First-principles data

Sn2S3Te, neutral Te vacancy in a sheet, 36-atom cell
functional: r²SCAN
remark: doubtful
work function: 5.00 eV